First-principles data

Within r2SCAN on r2SCAN+rVV10 geometries, an F atom (bonded to Ta; F-Ta 1.88 Å; one of 4 alike) of intact adsorbed TaF5 on H–Si(111) (one Si–H bond per top-layer atom) (adsorbate coverage of 0.87 per nm²) is found to have a ground-state partial charge on F from Bader analysis of -0.65 e, a Bader charge of F with the core hole (hole charge included) of 0.05 e and a ΔN$_{Bader}$ of the adsorbate (core-hole state minus ground state, overestimates charge transfer) of 0.12.
Within harmonic transition-state theory on r2SCAN+rVV10//rev-vdW-DF2, the reaction Ru(CH3)Cp(CO)2* → Ru(CH2)Cp(CO)2* + H* on Ru(0001) precovered with 6.3 CH3 per nm² (supercell area of 1.59 nm²) (remark: the same calculation in rev-vdW-DF2 missed its lab check on clean surfaces' barriers; the barrier may be too high, as the path starts above the reactants' lowest state; the layer rearranges into a higher form than its reference, and a lower one may exist; the search may have missed a lower arrangement of the layer; any barrier to entering the layer is left out; may be too fast, as any rise to the separated fragments isn't counted) is found to have a base-10 logarithm of the reaction probability per incident gas molecule at 300 °C, if not blocked by the layer of 0.0.
Within r2SCAN meta-GGA, the (110) NZr surface (Fm$\bar{3}$m, no. 225) (outermost N atom of a stepped slab, thickness 16.2 Å, in-plane cell 4.59 Å × 6.49 Å) (remark: r2SCAN probably overstates the clean faces' magnetism) is found to have a net Bader charge of -1.84 e, a closest N-Zr contact of 2.2 Å and a magnetic moment on the atom of 0.01 μ_B.
A surface Ni atom (bonded to 9 Ni, and to C and Mo of the adsorbate; 0.1 Å above the adsorbate-free surface's top heavy atom; one of 2 alike) beside reacted Mo(CO)6 (split into C5MoO5 (on Ni) and CO (on Ni)) on adsorbate-free Ni(111) (adsorbate coverage of 1.20 per nm²) was studied in r2SCAN ΔSCF on r2SCAN+rVV10 geometries (remark: its lab check passed, but had no case like this; its calibration, in a metal, may not carry over; other products may be lower; about the mean of a spin-split line), where its Ni 2p3/2 binding energy (referenced to the Fermi level, calibrated to one measured line) equals 851.94 eV.
Within r2SCAN meta-GGA, an O atom (bonded to 1 Ga and 3 Zn; 3.81 Å from the defect) at interstitial H (charge -1; as H on metal; nearest metals Zn at 1.8 Å, Ga at 1.8 Å, Zn at 2.2 Å, Zn at 2.5 Å and Zn at 2.7 Å) in a-InGaZnO (In:Ga:Zn = 1:1:4) (remark: such values missed their lab check; a learned potential made the glass; usually not the lowest form at this charge) is found to have a NQCC C_Q for ¹⁷O of -1.96 MHz and an EFG asymmetry parameter η of 0.57.
A Zn atom (bonded to 4 O; 3.63 Å from the defect) at an O vacancy holding one H (charge -1; as H on metal; the missing O was bonded to 2 Ga and 1 Zn; nearest metals Ga at 1.8 Å, Ga at 1.8 Å, Zn at 2.4 Å, Zn at 3.0 Å and Zn at 3.3 Å) in amorphous Ga-Zn-O with Ga:Zn = 1:1 was studied in r2SCAN meta-GGA (remark: such values missed their lab check; a learned potential made the glass; metals trap two of the electrons), where its ⁶⁷Zn quadrupole coupling C_Q (eQV_zz/h) equals 34.9 MHz and its EFG asymmetry parameter η equals 0.55.
Within r2SCAN+rVV10 with HSE06 band edges, a W atom occupying a Sb lattice site ($\mathrm{W_{Sb}}$) in BiSbTe$_{3}$ (P2/m, no. 10) (alloy with an ordered atomic arrangement) (remark: a further charge may be stable; this method missed its lab check) is found to have an only stable charge state q of 0.00 e.
Si–O bond cleavage in SiF$_{3}$-OSi(OH)$_{3}$ (a cluster model of SiO$_{2}$) by OH⁻ in aqueous solution (4 extra explicit H2O, [etchant] = 1 M, associative pathway) was studied in ωB97M-V/C-PCM//B3LYP-D4 (remark: this method missed its lab check), where its Gibbs free energy of the reactant complex relative to the separated reactants at 25 °C equals -31.9 kJ mol⁻¹, its Gibbs energy change from the separated reactants to the first intermediate (adduct) at 25 °C equals -33.5 kJ mol⁻¹, its free energy of the second transition state (2 hydrogen transfers) with respect to the isolated reactants at 25 °C equals -32.1 kJ mol⁻¹, its Gibbs free energy change from the separated reactants to the second intermediate, an adduct, at 25 °C equals -91.3 kJ mol⁻¹, its free energy of the Si–O bond-forming transition state TS3 relative to the isolated reactants at 25 °C equals -56.4 kJ mol⁻¹ and its Gibbs energy ΔG at 25 °C of the third intermediate (an adduct) referenced to infinitely separated reactants equals -66.0 kJ mol⁻¹.
Within DFT (PBEsol), In in an interstitial position ($\mathrm{In_{i}}$) in fluorite CaF$_{2}$ (in the lowest-lying minimum on its diffusion path) (remark: depends on the cell's size; a rival form or path lies close; not checked against measurements) is found to have a defect relaxation volume in charge state +1 at E$_{F}$ = E$_{VBM}$ of 31.1 Å^3 and a relaxation volume of the defect with charge +1, electron chemical potential at the CBM of 41.9 Å^3.
Ti in an interstitial position ($\mathrm{Ti_{i}}$) in Al$_{7}$BN$_{8}$ (Cm, no. 8) (alloy with an ordered atomic arrangement) was studied in HSE06 hybrid DFT, where its Ti–N nearest-neighbour bond length for charge +4 equals 1.77 Å, its Ti–B nearest-neighbour bond length for charge 0 equals 1.91 Å and its Ti–B nearest-neighbour bond length for charge -2 equals 1.86 Å.
A Cl atom occupying an O lattice site paired with a La atom occupying an Al lattice site ($\mathrm{Cl_{O}}$–$\mathrm{La_{Al}}$) in alpha-Al$_{2}$O$_{3}$ (charge +1, atom: O with 4 Al at 1.89 to 2.13 Å and 1 La at 2.68 Å, 2.7 Å from the defect) was studied in r2SCAN ΔSCF (remark: such values missed their lab check), where its change in oxygen 1s binding energy from its perfect-crystal value equals 0.38 eV, its initial-state O 1s binding-energy shift with respect to the pristine crystal equals 0.68 eV and its ΔE$_{B}$(O 1s) due to final-state effects (vs. the pristine host) equals -0.30 eV.
the polar Pca2₁ phase of Hf$_{0.5}$Zr$_{0.5}$O$_{2}$ with 12.5 cat.% Gd and F on 6.25% of anion sites (zero stress, single Hf$_{14}$Zr$_{14}$Gd$_{4}$O$_{60}$F$_{4}$ SQS, lowest-energy unconstrained switching path found, 32 f.u. reversed) was studied in DFT-LDA (remark: not checked against measurements; may be too low), where its ferroelectric switching barrier equals 39.9 meV per formula unit.
Within DD-RSH-CAM, a Zr atom occupying an Al lattice site ($\mathrm{Zr_{Al}}$) in ordered In$_{0.5}$Al$_{0.5}$P (P$\bar{4}$m2, no. 115) (remark: this method missed its lab check on levels) is found to have a ZPL (h⁺ capture at q = 0) of 1.54 eV, a reorganization energy for hole capture by the q = 0 defect of 0.14 eV, a mean phonon energy ħω for hole capture at q = 0 of 38 meV, a lower limit on the Huang–Rhys factor for hole capture by a center of charge 0 of 3.8, a ΔE$_{b}$ (classical, nonradiative hole capture, q = 0) of 3.39 eV and an E$_{em}$ (radiative h⁺ capture, initial charge 0) of 1.40 eV.
An In atom (bonded to 5 O; to 6 O without the defect; 2.82 Å from the defect) at interstitial H (charge -1; as H on metal; nearest metals In at 1.8 Å, In at 2.2 Å, In at 2.8 Å, Ga at 3.6 Å and In at 3.6 Å) in a-InGaZnO (In:Ga:Zn = 3:1:1) was studied in HSE06 on r2SCAN geometries (remark: such values missed their lab check, which had only other elements; a learned potential made the glass; the structure isn't a minimum in HSE06; usually not the lowest form at this charge; includes a lasting rearrangement of the glass), where its quadrupole coupling constant C_Q of ¹¹⁵In equals 355 MHz.
Within r2SCAN+rVV10, GaMe3 adsorbed on AlN(10-10), with one NH2 on each top Al and one H on each top N (molecular adsorption, coverage 1.08 nm⁻²) is found to have a substrate deformation energy E$_{def}$,sub of 0.43 eV, an E$_{def}$(adsorbate) of 0.35 eV, an interaction term of the adsorption energy, with adsorbate and surface in their deformed geometries of -1.86 eV and a nonlocal dispersion contribution to the adsorption energy of -0.38 eV.
Cl trapped at a vacancy of C in V2AlC (P63/mmc) (Cl next to 6 V, including the vacancy's formation, Cl taken from Cl2 gas, removed C referred to the pure element) was studied in PBEsol on rescaled r2SCAN geometries (remark: not checked against measurements), where its solution energy without ZPE correction equals 3.33 eV and its ZPE-corrected solution energy (ZPE from r2SCAN) equals 3.39 eV.